First-principles data

Compound & Space group & System & Functional & Germanium-73 quadrupole coupling constant (QCC) [MHz] & Voronoi spin population of the atom [electrons] \\
\hline
rutile GeO2 & P42/mnm & Ru on Ge's site, charge +1, spin 3/2, about D2h symmetry, nucleus: Ge with 6 O at 1.85 to 1.91 Å, 2.93 Å from the atom with the most spin, mean of 2 alike & r2SCAN on HSE06 geometries & 12.7 & 0.012 \\